r2SCAN+rVV10 predicts that the (0001) surface of Ta3MoS8 [P63/mmc] has a surface energy σ of 0.20 J m-2.
RPBE predicts that the (110) surface of zinc-blende GaN [F-43m] (remark: on (110), O next to Ga, H to N) has a dissociative chemisorption energy of H2O with fragments on neighbouring sites at the RPBE level of -1.64 eV.
r²SCAN gives CaGd4O7 [C2/m] a magnetic moment of 0.00 Bohr magnetons per atom.
r²SCAN gives Ta2Be17 [R-3m] an E_f of -0.20 eV/atom.
r²SCAN gives Zr2N2Se [#194] a high-frequency dielectric constant ε_∞ (r2SCAN) of 9.33.
r²SCAN predicts that Sr2BeO3 [Cmce] has a cell volume per atom of 13.2 Å³/atom.
HSEsol gives Cu8Be15Ga8BTe32 [#81] a magnetic moment of 0.00 Bohr magnetons per atom.
r²SCAN gives the (001) surface of Tb2Ni2Sn [Immm] (no spin) a WF of 2.30 eV.
r²SCAN gives Fe4CoSi [P4/mmm] a cell volume per atom of 11.2 Å³/atom.
HSE06 predicts that Pb2HfZrO6 [#146] has a computed minimum direct energy gap of 4.10 eV and a computed SOC-corrected band gap of 3.81 eV.
r2SCAN+U gives Sr4Mg3BeCo4(PO4)8 [#1] a largest atomic magnetic moment of 2.59 Bohr magnetons, a magnetic polarization J of 0.00 T and an energy advantage of parallel spin alignment over the best alternative arrangement of -1 meV per magnetic atom.
r²SCAN gives a (110)-oriented surface of Na2U2O7 (disodium diuranate) [#12] (remark: may be polar) a surface energy σ of 0.70 J m-2.